formula  space group  system  experimental value  method  result
HfTa$_{2}$C$_{3}$  I4/mmm  -  -  r²SCAN  lattice constant a 3.195 Å; lattice constant c 13.54 Å
HfNi$_{2}$Sb  P6$_{3}$/mmc  -  -  r²SCAN  lattice constant a 4.173 Å; lattice constant c 8.224 Å; density 11.18 g/cm³; mean distance to the nearest neighbour 2.573 Å; shortest distance between two atoms 2.519 Å
2H-WSe$_{2}$  -  -  a = 3.28 Å  PBE+D3(BJ)  lattice constant a 3.281 Å; lattice constant c 12.79 Å
Hf$_{3}$ZrC$_{3}$N  Pmmm  -  -  GGA-PBE  lattice constant a 3.281 Å; lattice constant b 4.628 Å; lattice constant c 6.564 Å
PbSnO$_{2}$  Pmma  -  -  r²SCAN+rVV10  lattice constant a 5.499 Å; lattice constant b 5.492 Å; lattice constant c 4.972 Å; density 7.917 g/cm³; mean distance to the nearest neighbour 2.234 Å; mean spacing of the layers 4.972 Å
InAlO$_{3}$  R3c  -  -  r²SCAN  lattice constant a 5.145 Å; lattice constant c 13.32 Å
InAs  -  -  a = 6.06 Å (unstrained)  GGA-PBE  lattice constant a 6.187 Å
WSeTe  P$\bar{6}$m2  Bi dopant on a W site (next to 6 Te), -0.5% biaxial strain in the (0001) plane, 1/8 doping  -  rev-vdW-DF2  lattice constant a 3.398 Å; lattice constant c 14.42 Å; mean distance from the doped site to its 6 nearest neighbours 3.063 Å; change in volume per atom 5.668 %
BiSbSeTe$_{2}$  C2/m  Br dopant on a Te site (next to 1 Bi and 2 Sb), with 12.5% bromine  -  r²SCAN+D3(BJ)  lattice constant a 20.42 Å; lattice constant b 4.322 Å; lattice constant c 7.347 Å; mean distance from the doped site to its 3 nearest neighbours 3.078 Å; change in volume per atom 0.704 %
TiHfCN  R3m  -  -  GGA-PBE  lattice constant a 3.156 Å; lattice constant c 15.41 Å; density 9.458 g/cm³; mean distance to the nearest neighbour 2.209 Å; shortest distance between two atoms 2.179 Å
InAl$_{5}$Sb$_{6}$  P2  Hg dopant on an Al site (site 3 of 3), 1-in-10 replacement  -  GGA-PBEsol  lattice constant a 6.221 Å; lattice constant b 6.217 Å; lattice constant c 9.927 Å; mean distance from the doped site to its 4 nearest neighbours 2.773 Å; change in volume per atom 0.854 %
monoclinic Mo2ReS3Se3  Cm  -  -  PBE+D3(BJ)  lattice constant a 12.57 Å; lattice constant b 3.186 Å; lattice constant c 9.644 Å; density 7.194 g/cm³; mean distance to the nearest neighbour 2.435 Å; β of the conventional cell 121.8 °